Q: What does PBEsol on rescaled r2SCAN geometries give for the bound Br–vacancy pair, with the vacancy on the N site, in MoN (space group Pnma) (Br with 6 Mo and 8 N neighbors, incl. vacancy formation, μ_Br from HBr with H₂ released, μ_N from pure N) (remark: not checked against measurements; the defect's cell may have distorted, which slightly raises its energy)?
A: The solution energy (without zero-point energy) is 6.75 eV and the solution energy (with zero-point energy from r2SCAN) is 6.78 eV.